HfCoNiSi3 in R3m; PET-OMAD-S (machine-learned potential) (remark: without LO-TO splitting); top zone-centre optical mode 346 1/cm
Ge1 Si4 Sn3 in R3m, +1% (0001) biaxial strain; r²SCAN; a-axis lattice constant 4.185 Å; lattice constant c 41.07 Å; mass density 4.327 g/cm3; avg. NN distance rNN 2.507 Å; minimum first-shell coordination distance d_min of Sn 2.575 Å; maximum distance from Sn to its first-shell neighbors 2.720 Å
Ag1 Lu2 Pd1 in P4/mmm; LDA+U (remark: doubtful); electronic density of states near the Fermi level (within about 0.2 eV) 0.571 states/eV per atom; ⟨vF⟩ 6.547 10⁵ m/s
Al1 N1 Nb2 in P6_3/mmc; PBEsol; C33 352.9 GPa; C44 156.5 GPa; Voigt-Reuss-Hill Poisson ratio ν_VRH 0.259; isotropic aggregate VP 7.292 km s⁻¹; aggregate shear-wave velocity VS 4.158 km s⁻¹; elastic-constant Debye temperature TD 574.4 K